Computed values

Calculations on an O atom (bonded to 1 In and 2 Ga; 3.92 Å from the defect) at interstitial H (charge -1; as a hydroxyl; nearest metals Zn at 2.4 Å, Zn at 2.4 Å, Ga at 2.5 Å, In at 2.9 Å and Ga at 2.9 Å) in underdense amorphous InGaZnO4 of density 5.53 g/cm³ with r²SCAN (remark: not checked against measurements; a learned potential made the glass; metals trap two of the electrons, and in HSE06 such forms are almost never as stable as charge +1; includes a lasting rearrangement of the glass; without the cell's charged background, about 0.2 eV higher per unit of positive charge; with the core hole its sign may differ) yield a ΔEB(O 1s, initial state) with respect to the pristine-film O average of 0.01 eV and an O 1s binding energy shift in the initial-state approximation, relative to the same atom without the defect of -0.21 eV.